DFT results

Sr8AuN4 (#166) was studied in PBEsol, where its mean density of states in a window of roughly ±0.4 eV centred on EF equals 0.265 states/eV per atom.